Simulation summary

Q: What does r²SCAN+rVV10 give for CuTiO2(TeO3) in P21/c, monoclinic?
A: The crystallographic density D_x is 5.34 g/cc, the energy above the lowest-energy combination of other phases is 62 meV/atom and the E_coh per atom is 5.06 eV atom⁻¹.

Q: What does r²SCAN+U give for the (130) surface of MgVSiO4 in Imma (remark: may be polar)?
A: The specific surface energy is 1.58 J m⁻².